crystal, symmetry, system, functional, remark, result
monoclinic ordered Sn₀.₅Ge₀.₅O₂, No. 14, "In_Sn center, 25% In", RPBE, doubtful, net spin magnetisation per cell 0.118 Bohr magnetons; largest local spin magnetic moment μ_spin 0.024 Bohr magnetons
rhombohedral ScBi₂FeO₆, No. 146, "Oᵢ⁰ center, 30-atom cell", GGA-PBEsol, not the ground state, net spin magnetisation per cell 11 Bohr magnetons; largest local spin magnetic moment μ_spin 3.666 Bohr magnetons
cubic NiCu₂, No. 225, "Mn_Ni center, 1 in 8", r²SCAN, "doubtful: the moment doesn't fit the electron count, so bands are partly filled on this k-mesh", net spin magnetisation per cell 3.844 Bohr magnetons; largest local spin magnetic moment μ_spin 3.993 Bohr magnetons
CdO, Fm-3m, "N substituting for O, 1 in 16", GGA-PBE, "doubtful: the moment doesn't fit the electron count, so bands are partly filled on this k-mesh", net spin magnetisation per cell 0.859 Bohr magnetons; largest local spin magnetic moment μ_spin 0.259 Bohr magnetons
monoclinic Cs₂LiCl₃, No. 11, "Te_Cl center (7-fold site), 1 in 12", DFT-LDA, -, net spin magnetisation per cell 1 Bohr magnetons; largest local spin magnetic moment μ_spin 0.348 Bohr magnetons
trigonal MgSiN₂, No. 156, "V_Mg⁰ center, 36-atom cell", GGA-PBEsol, -, net spin magnetisation per cell 2 Bohr magnetons; largest local spin magnetic moment μ_spin 0.384 Bohr magnetons
monoclinic RbSO₂F, No. 11, "H_O center, 12.5% H", r²SCAN, -, net spin magnetisation per cell 1 Bohr magnetons; largest local spin magnetic moment μ_spin 0.366 Bohr magnetons
trigonal Al₆PAs₅, No. 156, "V_As⁰ center (site 4 of 5), 48-atom cell", r²SCAN, "doubtful: the moment doesn't fit the electron count, so bands are partly filled on this k-mesh", net spin magnetisation per cell 0.778 Bohr magnetons; largest local spin magnetic moment μ_spin 0.056 Bohr magnetons
CdI2-type MgBr₂, -, "Se_Br center, under -0.5% of biaxial strain in the (0001) plane, 1 in 18", PBE+D3(BJ), -, net spin magnetisation per cell 0.999 Bohr magnetons; largest local spin magnetic moment μ_spin 0.452 Bohr magnetons
monoclinic ordered Ga₀.₅Al₁.₅NP, No. 6, "V_P⁰ center (next to 4 Al), 32-atom cell", GGA-PBE, doubtful, net spin magnetisation per cell 0.332 Bohr magnetons; largest local spin magnetic moment μ_spin 0.020 Bohr magnetons
trigonal ordered PbBr₀.₅I₁.₅, No. 156, "Br_Pb⁰ center (next to 3 Br and 3 I), 24-atom cell", PBE+D3, "doubtful: the moment doesn't fit the electron count, so bands are partly filled on this k-mesh", net spin magnetisation per cell 0.870 Bohr magnetons; largest local spin magnetic moment μ_spin 0.327 Bohr magnetons
tetragonal CdCr₂Se₄, No. 141, "Ga_Cd center, 1 in 4", GGA-PBEsol, "doubtful: the moment doesn't fit the electron count, so bands are partly filled on this k-mesh", net spin magnetisation per cell 23.89 Bohr magnetons; largest local spin magnetic moment μ_spin 2.967 Bohr magnetons
orthorhombic VOCl, No. 59, "Se_Cl center, under +1.5% of biaxial strain in the (001) plane, 12.5% Se", vdW-DF-C09, -, net spin magnetisation per cell 15 Bohr magnetons; largest local spin magnetic moment μ_spin 1.972 Bohr magnetons
monoclinic ordered Ge₀.₅Si₂.₅N₄, No. 6, "C_N center (site 6 of 8), 1 in 16", DFT-LDA, -, net spin magnetisation per cell 1 Bohr magnetons; largest local spin magnetic moment μ_spin 0.699 Bohr magnetons
tetragonal HfO₂, -, "V_Hf⁰ center, under +2.25% of biaxial strain in the (001) plane, 24-atom cell", DFT-LDA, -, net spin magnetisation per cell 3.998 Bohr magnetons; largest local spin magnetic moment μ_spin 0.470 Bohr magnetons
HfSSe, P3m1, "Cl substituting for S, 1 in 9", PBE+D3(BJ), doubtful, net spin magnetisation per cell 0.145 Bohr magnetons; largest local spin magnetic moment μ_spin 0.010 Bohr magnetons
orthorhombic LiH₂N, No. 70, "Si_N center, 25% Si", GGA-PBEsol, -, net spin magnetisation per cell 1 Bohr magnetons; largest local spin magnetic moment μ_spin 0.236 Bohr magnetons
ordered Sb₂S₀.₅SeTe₁.₅, -, "As_Se center (6-fold site) in a sheet, 1 in 4", GGA-PBE, doubtful, net spin magnetisation per cell 0.334 Bohr magnetons; largest local spin magnetic moment μ_spin 0.058 Bohr magnetons
LiNbO3-type LiTaO₃, -, "V_Li⁰ center, 40-atom cell", GGA-PBE, -, net spin magnetisation per cell 0.999 Bohr magnetons; largest local spin magnetic moment μ_spin 0.107 Bohr magnetons
monoclinic H₂MnO₂, No. 12, "Hᵢ⁰ center, 30-atom cell", rev-vdW-DF2, doubtful, net spin magnetisation per cell 0.048 Bohr magnetons; largest local spin magnetic moment μ_spin 4.421 Bohr magnetons
MgZnSe2, P63mc, "Sb substituting for Mg, 25% Sb", TASK, doubtful, net spin magnetisation per cell 0.469 Bohr magnetons; largest local spin magnetic moment μ_spin 0.101 Bohr magnetons
orthorhombic V₂O₅, No. 62, "Cl_O center (site 2 of 4), 1 in 20", GGA-PBE, -, net spin magnetisation per cell 1 Bohr magnetons
Ag5HgSbO6, P-31c, "neutral Ag vacancy (3-fold site), 26-atom cell", r2SCAN+rVV10, "doubtful: the moment doesn't fit the electron count, so bands are partly filled on this k-mesh", net spin magnetisation per cell 0.739 Bohr magnetons; largest local spin magnetic moment μ_spin 0.065 Bohr magnetons
AgAuF4, I4/mcm, "neutral F vacancy, 24-atom cell", r²SCAN, -, net spin magnetisation per cell 1 Bohr magnetons; largest local spin magnetic moment μ_spin 0.483 Bohr magnetons